Q: What does PET-OMat-S (machine-learned potential) give for CdHgSSe (space group Ima2)?
A: The bulk modulus is 47 GPa.